{"compound": "(113)-oriented Co6AlSi surface", "space_group": "P4/mmm, #123", "method": "DFT-r2SCAN", "surface energy σ [J/m2]": 2.4}